r2SCAN predicts that SnSiGe2 (space group Pmm2) (-1.6% uniaxial strain along [100]) has a longest center-to-vertex distance in the Si coordination polyhedron of 2.575 Å and an average transverse strain of 0.353 %. r2SCAN gives Sn2Pb3Si3 (space group No. 35) (-1% (001) biaxial strain) a longest center-to-vertex distance in the Si coordination polyhedron of 2.705 Å and a strain along the (001) plane normal of 0.963 %. r2SCAN gives orthorhombic Bi2SiO5 (space group No. 36) (-0.5% (100) biaxial strain) a longest center-to-vertex distance in the Si coordination polyhedron of 1.663 Å and a strain along the (100) plane normal of 0.343 %. r2SCAN gives PbSi7C2Ge6 (space group No. 44) (uniaxial [001] strain of +0.8%) a longest center-to-vertex distance in the Si coordination polyhedron of 2.318 Å and an average transverse strain of -0.255 %. r²SCAN+D3(BJ) gives SiTe (space group Cmc21) a longest center-to-vertex distance in the Si coordination polyhedron of 2.533 Å. PBEsol gives Si7C (space group Amm2) (-3% biaxial strain in the (010) plane) a longest center-to-vertex distance in the Si coordination polyhedron of 2.365 Å and a strain along the (010) plane normal of 2.243 %. r2SCAN predicts that Si (space group No. 12) (+3% (001) biaxial strain) has a longest center-to-vertex distance in the Si coordination polyhedron of 2.450 Å and a strain along the (001) plane normal of -1.738 %. r2SCAN gives MgSiO3 (space group Ibam) a longest center-to-vertex distance in the Si coordination polyhedron of 1.632 Å. r2SCAN gives Sn3SiGe4 (space group No. 25) (pressure: 1.5 GPa) a longest center-to-vertex distance in the Si coordination polyhedron of 2.576 Å and a volumetric change of -2.377 %. PBEsol predicts that SnSi3 (space group No. 63) has a longest center-to-vertex distance in the Si coordination polyhedron of 2.521 Å. r2SCAN predicts that GeSiO4 (space group No. 65) (pressure: 3 GPa) has a longest center-to-vertex distance in the Si coordination polyhedron of 1.791 Å and a volumetric change of -1.046 %. r2SCAN predicts that monoclinic Cu2SiS3 (space group Cc) (+3% biaxial strain in the (001) plane) has a longest center-to-vertex distance in the Si coordination polyhedron of 2.259 Å and a strain along the (001) plane normal of -1.848 %. r2SCAN gives Si4GeSn3 (space group No. 25) (-0.8% (010) biaxial strain) a longest center-to-vertex distance in the Si coordination polyhedron of 2.572 Å and a strain along the (010) plane normal of 0.420 %. r2SCAN gives orthorhombic BaSi2 (uniaxial [001] strain of +1%) a longest center-to-vertex distance in the Si coordination polyhedron of 2.416 Å and an average transverse strain of -0.288 %.